Calculated properties

compound; space group; case; functional; remark; effective mass of electrons [m0]; measured
Y₂InGaO₆; P6̄m2; +1.2% [112̄0]/[0001] shear strain; GGA-PBE; -; 0.37; -
Pb₃CdSe₄; C2/m; (100) in-plane biaxial strain of -1.5%; GGA-PBE; -; 0.20; -
TeSe₂; P4₃2₁2; (110) biaxial strain, ε∥ = +2%, ε⊥ = 0; GGA-PBEsol; -; 0.27; -
ZnO; R3̄m; cell parameters taken from NiO; GGA-PBE; -; 0.21; unstrained ZnO (P63mc): electron mass = 0.28 m_e (density-of-states)
SnScSbTe₄; -; 2D slab; LDA; -; 0.16; -
Sn₃TeSe₅; P31m; -; GGA-PBEsol; doubtful: the gap is so narrow that the bands may be inverted; 0.24; -
rutile TiO2; P42/mnm; -; PW91; doubtful; 0.88; TiO2 (anatase, I41/amd): electron mass = 1 m_e (single crystal)
FePb₂TaO₆; Fm3̄m; -; GGA-PBE; doubtful; 0.90; -